Simulation summary

Q: What does MS-B86bl give for Pb3Sn2Se5 (R-3m) (remark: doubtful: it includes the strain energy of another functional's geometry)?
A: The energy of formation is -0.42 eV per atom.

Q: What does PET-MAD-S 1.6 (machine-learned potential) give for Ga2AsSb (Pmm2)?
A: The energy of formation is -0.32 eV per atom.